Simulation summary

r²SCAN predicts that a (0001) slab of Ti2PbC MAX phase has a γ_surf of 1.4 J/m^2.
r²SCAN+rVV10 gives a (110) slab of MgBe2Te3 (Cmc21) a γ_surf of 0.5 J/m^2.
r²SCAN+rVV10 predicts that the (101) surface of LiCuIn2Te4 (I-4) has a γ_surf of 0.5 J/m^2.
r²SCAN predicts that a (10-2) slab of Mo6Fe3NiN2 (P21) has a γ_surf of 2.9 J/m^2.
r²SCAN predicts that a (010) slab of MoRu3P2 (Pmc21) has a γ_surf of 2.1 J/m^2.
RPBE gives the (100) surface of IrIn3 (P42/mnm) a γ_surf of 0.6 J/m^2.
r²SCAN+rVV10 predicts that a (10-11) slab of β-MoB2 (R-3m) has a γ_surf of 3.2 J/m^2.
r²SCAN gives a (120) slab of V3Si (P42/n) a γ_surf of 2.4 J/m^2.
r²SCAN+rVV10 predicts that the (201) surface of Y4GeTe3 (Cmmm) has a γ_surf of 0.7 J/m^2.
r²SCAN gives the (110) surface of WGe2 (I4/mmm) a γ_surf of 1.9 J/m^2.
r²SCAN predicts that a (001) slab of YTiNi (P4/nmm) (non-spin-polarized) has a γ_surf of 1.1 J/m^2.
r²SCAN gives the (21-31) surface of Zr2Si (P-62m) a γ_surf of 2.0 J/m^2.
r²SCAN predicts that the (211) surface of VRh2Be (Fm-3m) has a γ_surf of 2.3 J/m^2.
r²SCAN predicts that a (111) slab of KSrVO4 (Pnma) has a γ_surf of 0.6 J/m^2.
r²SCAN predicts that a (010) slab of Zn2AlO2N (Cc) has a γ_surf of 1.5 J/m^2.
r²SCAN predicts that the (001) surface of La16NiSi11 (P-4) (no spin) has a γ_surf of 0.9 J/m^2.
RPBE gives a (221) slab of Ni3IrSi8 (Pm-3m) (non-spin-polarized) a γ_surf of 1.1 J/m^2.
r²SCAN+rVV10 predicts that a (311) slab of CuGa5O8 (F-43m) has a γ_surf of 1.2 J/m^2.
r²SCAN predicts that a (211) slab of ZnGa2Ge3Te2 (C2) has a γ_surf of 0.6 J/m^2.
r²SCAN gives the (010) surface of Rh2InTe (P21/c) a γ_surf of 1.0 J/m^2.
r²SCAN gives a (001) slab of MnNi15Zn4 (P4/mmm) a γ_surf of 2.1 J/m^2.
r²SCAN gives the (021) surface of PdZnIn (Cmcm) a γ_surf of 1.0 J/m^2.
r²SCAN predicts that a (10-10) slab of Zr6CoAl2 (P-62m) has a γ_surf of 1.9 J/m^2.
r²SCAN+rVV10 predicts that the (001) surface of ZnAuB4C16N16 (C2/m) has a γ_surf of 0.2 J/m^2.
r²SCAN predicts that a (110) slab of L21 Ir2MnGa has a γ_surf of 2.0 J/m^2.
r²SCAN+rVV10 predicts that the (23-50) surface of TlMo3Te3 (P63/m) has a γ_surf of 0.3 J/m^2.
r²SCAN gives the (001) surface of YPdCd2 (Cmcm) a γ_surf of 1.1 J/m^2.
r²SCAN gives the (012) surface of Ba3SrSb2O9 (P-1) a γ_surf of 1.0 J/m^2.
r²SCAN+rVV10 gives a (100) slab of Y3ScO (Pm-3m) a γ_surf of 1.2 J/m^2.
r²SCAN+rVV10 gives a (101) slab of Hg3Cd8TcTe12 (P1) a γ_surf of 0.4 J/m^2.
r²SCAN predicts that a (111) slab of RuIn2 (P4/mmm) has a γ_surf of 1.2 J/m^2.
r²SCAN+rVV10 gives a (111) slab of cubic Li3Bi (Fm-3m) a γ_surf of 0.5 J/m^2.